Calculated properties

compound & space group & system & method & remark & result \\
\hline
TlNaSe$_2$S & No. 8 & - & SG4 & doubtful & mean electronic relative permittivity 11.45; long-wavelength refractive index (mean over directions) 3.384 \\
ilmenite-type NbNaO$_3$ & - & - & r2SCAN meta-GGA & - & mean electronic relative permittivity 3.746; long-wavelength refractive index (mean over directions) 1.935; birefringence (extraordinary less ordinary index) -0.385 \\
Ag2ZnCl4 & I-42m & - & EV93 & - & mean electronic relative permittivity 3.030; long-wavelength refractive index (mean over directions) 1.741; birefringence (extraordinary less ordinary index) -0.015 \\
CdNaCsSe$_2$ & No. 119 & - & DFT (PBEsol) & doubtful & mean electronic relative permittivity 5.454; mean lattice thermal conductivity at 300 K 0.861 W/(m K); lattice thermal conductivity across the c axis at 300 K 1.044 W/(m K); lattice thermal conductivity along the c axis at 300 K 0.493 W/(m K); mean lattice thermal conductivity at 300 K with a single isotope of each element 0.865 W/(m K); long-wavelength refractive index (mean over directions) 2.335 \\
Pt$_2$KSe$_3$ & No. 166 & lattice fixed to that of RbPt$_2$Se$_3$ & AK13 & - & mean electronic relative permittivity 7.265; long-wavelength refractive index (mean over directions) 2.695 \\
BaZrF6 & Cmme & - & r2SCAN meta-GGA & - & mean electronic relative permittivity 2.449; long-wavelength refractive index (mean over directions) 1.565 \\
PtTiBa$_2$O$_6$ & No. 225 & - & DFT (PBEsol) & doubtful & mean electronic relative permittivity 7.672; mean lattice thermal conductivity at 300 K 6.944 W/(m K); mean lattice thermal conductivity at 300 K with a single isotope of each element 6.974 W/(m K); long-wavelength refractive index (mean over directions) 2.770 \\
RbHS & No. 11 & - & r2SCAN meta-GGA & - & mean electronic relative permittivity 2.647; long-wavelength refractive index (mean over directions) 1.627 \\
InPSSe$_3$ & No. 1 & - & r2SCAN meta-GGA & - & mean electronic relative permittivity 6.008; long-wavelength refractive index (mean over directions) 2.451 \\
ordered Si$_{0.5}$Ge$_{0.5}$N & No. 31 & - & DFT-LDA & - & mean electronic relative permittivity 5.677; long-wavelength refractive index (mean over directions) 2.383 \\
BiRb$_3$F$_6$ & No. 146 & - & DFT (PBEsol) & - & mean electronic relative permittivity 2.237; long-wavelength refractive index (mean over directions) 1.496; birefringence (extraordinary less ordinary index) -0.015 \\
BiCaSe$_3$ & No. 12 & - & DFT (PBEsol) & - & mean electronic relative permittivity 12.56; long-wavelength refractive index (mean over directions) 3.543 \\